When a neutral O interstitial in ZrPd12Bi3 (P4/mmm) (32-atom cell, from the pure elements) is calculated with r²SCAN+D3(BJ)-ATM (remark: doubtful: it includes the strain energy of another functional's geometry), the formation enthalpy is -1.24 eV.
We ran N12 on a neutral Si vacancy (next to 2 C and 2 Ge) in SnSi7C2Ge6 (Imm2) (32-atom cell, from the pure elements) (remark: doubtful: it includes the strain energy of another functional's geometry) and found that its formation enthalpy is -0.35 eV.
We ran GGA-PBEsol on a neutral carbon vacancy (next to 2 Cr and 4 Ti) in Ti5CrC2N4 (P1, No. 1) (24-atom cell, from the pure elements) (remark: doubtful) and found that its formation enthalpy is 0.38 eV.
We ran LDA on a neutral aluminum antisite on the yttrium site (12-fold site) in Y3Co2Al9 (C2/m, No. 12) (28-atom cell, from the pure elements) (remark: doubtful: it includes the strain energy of another functional's geometry) and found that its formation enthalpy is 2.83 eV.
We ran HSE06 on a neutral palladium vacancy (14-fold site) in Pd3Ni3Ag2Sn4 (P2/m, No. 10) (24-atom cell, from the pure elements) (remark: doubtful: it includes the strain energy of another functional's geometry) and found that its formation enthalpy is 1.26 eV.
We ran GGA-PBEsol on a neutral zinc vacancy in Hg3ZnS4 (P-43m, No. 215) (32-atom cell, from the pure elements) and found that its formation enthalpy is 3.47 eV.
When a neutral molybdenum vacancy (next to 11 Al and 1 Ti) in TiMo2Al8 (Cm, No. 8) (33-atom cell, from the pure elements) is calculated with PET-OMAD-S (machine-learned potential), the formation enthalpy is 2.00 eV.
When a neutral O interstitial in W2TiVO8 (Imm2) (36-atom cell, from the pure elements) is calculated with r²SCAN+D3(BJ) (remark: doubtful: it includes the strain energy of another functional's geometry), the formation enthalpy is -1.05 eV.
When a neutral phosphorus antisite on the antimony site (next to 2 Al and 2 In) in In3AlP2Sb2 (Amm2, No. 38) (32-atom cell, from the pure elements) is calculated with r²SCAN-L (remark: doubtful: it includes the strain energy of another functional's geometry), the formation enthalpy is -0.28 eV.
When neutral interstitial antimony in Sc10Sb3As3 (P-62m, No. 189) (32-atom cell, from the pure elements) is calculated with PET-OMAD-S (machine-learned potential), the formation enthalpy is -1.52 eV.
We ran GGA-PBEsol on a neutral oxygen vacancy (next to 5 Li and 1 Ta) in Li3TaO4 (C2/m, No. 12) (48-atom cell, from the pure elements) (remark: doubtful) and found that its formation enthalpy is 5.73 eV.
We ran HSE06 on a neutral Y-on-Zn antisite in YRuZn4 (F-43m) (24-atom cell, from the pure elements) (remark: doubtful: it includes the strain energy of another functional's geometry) and found that its formation enthalpy is 2.01 eV.
When a neutral zinc vacancy (next to 4 Te) in MgZn3SeTe3 (Cm, No. 8) (32-atom cell, from the pure elements) is calculated with LDA (remark: doubtful: it includes the strain energy of another functional's geometry), the formation enthalpy is 2.46 eV.
When a neutral Ba vacancy (site 1 of 3) in Ba5Sr4Ca4 (P-1) (26-atom cell, from the pure elements) is calculated with r²SCAN+D4 (remark: doubtful: it includes the strain energy of another functional's geometry), the formation enthalpy is 1.08 eV.
When a neutral lanthanum vacancy (site 3 of 5) in MgLa14Bi (P4/mmm, No. 123) (32-atom cell, from the pure elements) is calculated with GGA-PBEsol, the formation enthalpy is 1.38 eV.
We ran r²SCAN+D4 on a neutral cadmium antisite on the zinc site in CdZnIn4O8 (R3m, No. 160) (56-atom cell, from the pure elements) and found that its formation enthalpy is 0.68 eV.